compound & symmetry & case & functional & remark & result \\
\hline
silver antimony ditelluride & I4$_1$/amd & Ge atom occupying a Sb lattice site, substitution level 1/8 & LDA & - & substitution energy 0.14 eV \\
CaLaRh$_2$ & P4/mmm & neutral Ca vacancy defect, 32 atoms/cell & LDA & - & density of states within about 0.4 eV of the Fermi level 0.505 states/eV per atom \\
(100) Zr$_4$TaC$_4$ surface & I4/m & 14.5 Å thick film & HSE06 & doubtful: it includes the strain energy of another functional's geometry & surface energy 2.43 J/m² \\
SrCaAu$_2$Sn$_2$ & P$\bar{3}$m1 & Eu atom occupying a Sr lattice site, substitution level 1/6 & vdW-DF2 & - & density of states within about 0.4 eV of the Fermi level 0.561 states/eV per atom; spin polarisation near the Fermi level 30.00 %; net spin moment of the cell 6.88 μB; largest spin moment on one atom 6.560 μB \\
Cu$_9$AlIn$_2$ & Immm & - & vdW-DF3-opt2 & - & density of states within about 0.4 eV of the Fermi level 0.262 states/eV per atom \\
Ca$_2$CoNiO$_2$ & I$\bar{4}$2m & - & PBEsol & - & net moment 0.17 μB per atom \\
Y$_4$SbAsSe$_2$ & P2/m & neutral As-on-Se antisite defect (site 1 of 2), 32 atoms/cell & HSE12 & - & density of states within about 0.4 eV of the Fermi level 0.258 states/eV per atom \\
Li4AgCu & Amm2 & - & PBEsol & - & density of states within about 0.4 eV of the Fermi level 0.347 states/eV per atom \\
BaZn$_2$Ga$_6$ & P4/mmm & - & SOGGA & doubtful & density of states within about 0.4 eV of the Fermi level 0.350 states/eV per atom \\
ordered Hf$_{0.125}$Ti$_{0.875}$N & Cmmm & neutral Ti vacancy defect (site 3 of 4), 32 atoms/cell & PBEsol & - & density of states within about 0.4 eV of the Fermi level 0.358 states/eV per atom \\
vysotskite (palladium monosulfide) & - & Zn atom occupying a Pd lattice site (site 3 of 3), substitution level 1/16 & r2SCAN & - & lattice constant a 6.475 Å; lattice constant c 6.665 Å; mean distance from the doped site to its 4 nearest neighbours 2.419 Å; change in volume per atom 0.458 % \\
SrLa2 & P-3m1 & (10-11) surface, 9.3 Å film & PBEsol & - & surface energy 0.67 J/m² \\
K$_2$PbW$_2$O$_8$ & R$\bar{3}$m & - & PBEsol & - & theoretical band gap 3.74 eV \\
(110) PdTl$_2$F$_6$ surface & Fm$\bar{3}$m & 12.1 Å thick film & HSE03 & - & electron affinity 4.81 eV \\
SrBiFeTiO$_6$ & R3 & - & r2SCAN & not the ground state & largest spin moment on one atom 4.006 μB \\
(110) RuCo$_4$Ni$_3$ surface & Pmm2 & 10.1 Å thick film & HSE06 & - & density of states within about 0.2 eV of the Fermi level 0.223 states/eV per atom; spin polarisation near the Fermi level -3.91 %; largest spin moment on one atom 2.213 μB \\
BaSr$_2$FeO$_5$ & - & (010)-cut slab, slab thickness of about 12 Å, indexed in the ordered cell, O atoms nearest the surface replaced with S & vdW-DF-cx & doubtful & density of states within about 0.2 eV of the Fermi level 0.302 states/eV per atom; spin polarisation near the Fermi level -54.30 % \\
Ba2Ag4Ga3Al & C222 & In substituting for Ag (site 1 of 3), 1 in 12 & MS-PBEl & doubtful: it includes the strain energy of another functional's geometry & substitution energy -0.48 eV \\
(0001) Fe$_3$Co$_4$Ge$_2$ surface & P$\bar{3}$m1 & 14.8 Å thick film & r2SCAN & - & work function 4.00 eV \\
molybdenum mononitride & P3m1 & Pb atom occupying a Mo lattice site, substitution level 1/18 & optPBE-vdW & doubtful: it includes the strain energy of another functional's geometry & substitution energy 4.39 eV \\
SnGe5Si2 & P3m1 & As substituting for Si (site 4 of 4), 1 in 12 & vdW-DF3-opt2 & doubtful: it includes the strain energy of another functional's geometry & substitution energy 0.42 eV \\
(101) ordered Sc$_{0.5}$Al$_{0.5}$N surface & P4/nmm & 11.5 Å thick film & HSE06 & - & surface energy 2.97 J/m² \\
Hf$_2$IrCo$_2$ & - & (100)-cut slab, slab thickness of about 10 Å, indexed in the ordered cell, Co atoms nearest the surface replaced with Ru & LDA & - & work function 3.75 eV \\
Ba2Mg2ScBi4 & C2/m & - & PBEsol & without LO-TO splitting & top optical phonon 250 cm⁻¹ \\
K2MnI3Cl3 & Fmm2 & - & PBEsol & - & volume 31.2 Å³ per atom \\
Au3CuIn2Sn6 & P-3m1 & - & r²SCAN+D3(BJ) & - & energy of formation -0.03 eV per atom \\
(001) Sr$_5$Ga$_2$ surface & C2/c & 8.1 Å thick film & r²SCAN+SOC & - & work function 2.69 eV \\
(001) InGa$_2$AlSe$_6$ surface & C2/c & 9.8 Å thick film & HSE06 & - & theoretical band gap 2.10 eV \\
(110) Pt$_4$PdAu surface & P4/mmm & 7.9 Å thick film & r2SCAN & - & mean distance to the nearest neighbour 2.743 Å; distance between the film's outermost nuclei 6.269 Å; shortest distance between two atoms 2.693 Å \\
Ba$_2$Ag$_3$InAl$_4$ & P$\bar{4}$m2 & - & r²SCAN+SOC & - & density of states within about 0.4 eV of the Fermi level 0.524 states/eV per atom \\
(100) Mg$_2$HgZn$_2$Te$_5$ surface & Imm2 & 4.4 Å thick film & HSE06 & - & ionization potential 6.00 eV \\
(101) Nb$_2$Si surface & I4/mcm & 9.8 Å thick film & r2SCAN & - & theoretical band gap 0.00 eV \\